Calculated properties

## 180°-twisted SnSe2 bilayer with AbC AcB stacking, at -2% biaxial strain, sites lettered from the bottom, anions in capitals
optB86b-vdW results
remark: not checked against measurements
VBM energy with the top-side vacuum level set to zero: -5.835 eV
conduction band edge Ec relative to the vacuum level on the upper side: -5.385 eV

## Cl substitutional at the Se site of freestanding single-layer 1T-PtSe2
r²SCAN+rVV10 results
remark: such values missed their lab check
(+/0) thermodynamic transition level above the valence band edge: 0.73 eV
(+/0) thermodynamic transition level below the conduction band edge: 0.84 eV
ε(+1/0) vs. vacuum: -5.22 eV
(0/-) thermodynamic transition level above the valence band edge: 1.65 eV
(0/-) thermodynamic transition level below the conduction band edge: -0.08 eV
ε(0/-1) vs. vacuum: -4.30 eV

## an interstitial N2 molecule in amorphous InGaZnO4, at a site beside a void where it rests at charge 0 as an N2 molecule, with N bonded to no metal, and N bonded to no metal, Fermi level at the conduction band minimum, against N2 gas
DD-PBE0 results
remark: a learned potential made the glass; not checked against measurements; without dispersion; one site in one model
energy required to form the defect in charge state 0: 0.67 eV

## substitutional Ir on the Ru site in amorphous Ru70Ta30, mean over sites
PBEsol on r²SCAN geometries results
remark: not checked against measurements; a learned potential made the glass
site-substitution energy against elemental bulk Ir and Ru: -0.41 eV

## tantalum cluster containing 4 atoms, supported on aluminum(111), lowest form found, unreacted with the surface
DFT (PBEsol) results
remark: the same calculation in r2SCAN+rVV10 missed its lab check; rests on an intact structure that is metastable against reacting with the surface
average adatom–adatom binding energy per atom of the cluster, isolated-adatom reference (positive = attractive): 1.85 eV
dissociation energy for loss of one atom as an isolated adatom: 2.03 eV
E_f/atom, referenced to the bulk metal: 1.99 eV
average binding energy per atom of the supported cluster, free-atom reference (positive = bound): 6.94 eV

## aqueous conversion of [In(C4H4O5)(H2O)3]⁺ (octahedral, singlet, ligand bound by 1 alcohol OH and 2 carboxyl O, protonated at coordinated alcohol O) to [In(C4H4O5)(H2O)4]⁺ (pentagonal bipyramidal, singlet, ligand bound by 1 alcohol OH and 2 carboxyl O, protonated at coordinated alcohol O), balanced by liquid water; ligand, in any protonation state: L-malate
LC-ωPBE-D3(BJ)/SMD//B3LYP-D4 with no outer waters results
remark: not checked against measurements
ΔG° at 25 °C: 17.8 kJ mol⁻¹

## the gas-phase reaction V(OEt)4 → VH(OEt)3 + MeCHO
transition-state theory on ωB97M-V//PBE0-D3(BJ) results
remark: not checked against measurements
log10[k∞(200 °C)/s⁻¹]: -8.6
log10[k∞(300 °C)/s⁻¹]: -4.8
log10[k∞(400 °C)/s⁻¹]: -2.0

## gas-phase reaction Ge(NMe2)4 + H2O → Ge(NMe2)3(OH) + HNMe2
ωB97M(2)//PBE0-D3(BJ) results
remark: not checked against measurements; the barrier from the reactants' complex may be much higher
one-step activation enthalpy at 298 K relative to the separated reactants: 70.5 kJ mol⁻¹

## alpha-aluminum oxide (R-3c, No. 167), N_{O}–V_{Al} center, charge -1, spin 1/2, about C1 symmetry, nucleus: Al with 5 O at 1.76 to 2.10 Å and 1 N at 2.01 Å, 2.01 Å from the atom with the most spin
r²SCAN on HSE06 geometries results
quadrupole coupling constant CQ(²⁷Al): 5.64 MHz
site spin magnetisation (Voronoi-cell integration): -0.006 electrons

## CHCHCH on Cu(111)
optB88-vdW//rev-vdW-DF2 results
remark: the same calculation in rev-vdW-DF2 missed its lab check
E_f (vs. CH4(g), H2(g)): 4.53 eV

## beta-silicon nitride (P63/m, No. 176), point defect N_{Si}, net spin 0 μB at charge -3 and 1 μB at charge -4, in a metastable form at charge -3
hybrid DFT (HSE06) results
remark: a lower electronic state was found; one charge is never the lowest (negative U); the same atoms are lower as another defect; an unsure charge correction; one vibration describes it poorly; such values missed their lab check
Huang–Rhys factor S for relaxation in charge state -3 from the geometry of charge state -4: 21
ħω_eff, charge state q = -3, along the -3/-4 configuration coordinate: 60 meV
ħω_eff, charge state q = -4, along the -3/-4 configuration coordinate: 54 meV
free-to-bound emission linewidth at 0 K (hole capture in charge state -4): 0.48 eV

## F at the Rh/TiN coincidence phase boundary with (111) planes facing each other and N-terminated TiN, one solute atom per 1.00 nm², matched at 16:13 surface cells, rotated by 13.9°, TiN strained by -0.4% and -0.4%
DFT (PBEsol) results
remark: the same calculation in r2SCAN missed its lab check; an idealized interface, with no sites tried inside the TiN; a lower, rearranged form isn't counted
Rice-Wang embrittlement energy per solute atom, signed negative for embrittlers and positive for cohesion enhancers, solute ending up on the Rh fracture surface: -2.33 eV

## amorphous indium gallium zinc oxide with an atomic ratio of In:Ga:Zn = 4:2:3, In atom (bonded to 5 O at 2.08 to 2.29 Å), defect-free, quenched sample 3
HSE06 on r²SCAN geometries results
remark: such values missed their lab check, which had only other elements; a learned potential made the glass
quadrupole coupling constant C_Q of ¹¹⁵In: -107 MHz

## pair of neutral Na and Mo atoms in vacuum, lowest electronic state found, spin-unrestricted
scalar-relativistic r²SCAN results
⟨S^2⟩ at 0.5 Å separation: 3.76
⟨S^2⟩ at 0.6 Å separation: 0.91
⟨S^2⟩ at 0.7 Å separation: 0.86
⟨S^2⟩ at 0.8 Å separation: 0.80
⟨S^2⟩ at 0.9 Å separation: 0.79
⟨S^2⟩ at 1 Å separation: 0.78

## a free-standing (101) film of 6 cation layers cut from anatase (I41/amd) TiO2, bare
one-shot HSE06 on r²SCAN+rVV10 orbitals and geometries results
remark: not checked against measurements; the k-mesh can miss a band edge
E_vac − E_VBM averaged over both surfaces: 8.39 eV

## gas-phase dissociative ionization e⁻ + pyrrolidine → NC4H8⁺ (rearranged) + H + 2 e⁻
r²SCAN-D4//ωB97X-D3(BJ) results
thermochemical onset at 0 K: 8.97 eV